Calculated properties

Crystal, Space group, Case, Method, Result
Mn4Fe2Pb3Ge3, Pmmm, 1 + 1 superlattice, PBEsol+DMFT, max. long-lived d moment (PM state) 2.209 μ_B; maximum instantaneous local moment of a d shell 2.767 μ_B
NaCuMnTeSe, "P3m1, trigonal", "(1,1) superlattice", PBEsol+DMFT, max. long-lived d moment (PM state) 4.795 μ_B; maximum instantaneous local moment of a d shell 4.817 μ_B
CoIr2Si2, "P-3m1, trigonal", -, PBEsol+DMFT, max. long-lived d moment (PM state) 0.095 μ_B; maximum instantaneous local moment of a d shell 1.333 μ_B; quasiparticle mass enhancement 1.140
Fe2CuCo2NiCdGa, P-4m2, 2 + 2 superlattice, PBEsol+DMFT, max. long-lived d moment (PM state) 2.414 μ_B; maximum instantaneous local moment of a d shell 2.630 μ_B
TaNbB4, P6/mmm, 1 + 1 superlattice, PBEsol+DMFT, max. long-lived d moment (PM state) 0.072 μ_B; maximum instantaneous local moment of a d shell 1.679 μ_B; quasiparticle mass enhancement 1.038
L12 MnNi3, Pm-3m, -, PBEsol+DMFT, max. long-lived d moment (PM state) 3.339 μ_B; maximum instantaneous local moment of a d shell 3.542 μ_B
MnFeCo6Ga4, "Cmmm, orthorhombic", "(1,1) superlattice", PBEsol+DMFT, max. long-lived d moment (PM state) 3.383 μ_B; maximum instantaneous local moment of a d shell 3.577 μ_B
NbRuCo, "P63/mmc, hexagonal", -, PBEsol+DMFT, max. long-lived d moment (PM state) 0.148 μ_B; maximum instantaneous local moment of a d shell 1.724 μ_B; quasiparticle mass enhancement 1.244
Mo6AlPt, "Pm-3, cubic", "(1,1) superlattice", PBEsol+DMFT, max. long-lived d moment (PM state) 0.000 μ_B; maximum instantaneous local moment of a d shell 1.767 μ_B; quasiparticle mass enhancement 1.099
LaNi2Pb, "Pmma, orthorhombic", -, PBEsol+DMFT, max. long-lived d moment (PM state) 0.099 μ_B; maximum instantaneous local moment of a d shell 1.022 μ_B; quasiparticle mass enhancement 1.307
Nb4Pt, "R-3m, rhombohedral", -, PBEsol+DMFT, max. long-lived d moment (PM state) 0.132 μ_B; maximum instantaneous local moment of a d shell 1.744 μ_B; quasiparticle mass enhancement 1.108
Ta3FeNi, "Cmme, orthorhombic", "(2,2) superlattice", PBEsol+DMFT, max. long-lived d moment (PM state) 1.103 μ_B; maximum instantaneous local moment of a d shell 2.011 μ_B; quasiparticle mass enhancement 2.115